We ran PBE on Zn substituting for Hg (site 4 of 4) in CdHg4Se4Te in Imm2 (1 in 12) and found that its substitution energy is -0.87 eV.

When As_Sb in Ga3SbS4 in I4/mmm (sublattice concentration 1/4) is calculated with LAK (remark: doubtful: it includes the strain energy of another functional's geometry), the substitution energy is 0.13 eV.

We ran PBE+D3(BJ) on S_As (site 4 of 5) in Al2B3As5 in Cm (sublattice concentration 1/15) (remark: doubtful: it includes the strain energy of another functional's geometry) and found that its substitution energy is 0.86 eV.

We ran AM05 on Pb_In (site 1 of 2) in ordered In0.5Ga0.25Al0.25Sb in P3m1 (at a (0001) biaxial strain of -2.4% (ordered structure's axes), site fraction 1/8) (remark: doubtful: it includes the strain energy of another functional's geometry) and found that its substitution energy is 0.97 eV.

We ran PET-OMAD-S (machine-learned potential) on Ga_Si in ordered Pt2Ge0.5Si0.5 in C2/m (sublattice concentration 1/4) and found that its substitution energy is 0.69 eV.

We ran r2SCAN on Cl substituting for S (next to 3 Cd and 1 Hg) in Cd2HgS2Te in P3m1 (1 in 8) and found that its substitution energy is 0.27 eV.

When Br_S (site 3 of 3) in ordered In0.5Ga0.5S0.75Se0.25 in P3m1 (sublattice concentration 1/12) is calculated with r²SCAN+D3(BJ) (remark: doubtful: it includes the strain energy of another functional's geometry), the substitution energy is 1.05 eV.

We ran PBEsol on As_Ge (site 3 of 6) in ordered Si0.5Ge0.5 in P3m1 (sublattice concentration 1/18) (remark: doubtful: it includes the strain energy of another functional's geometry) and found that its substitution energy is 0.51 eV.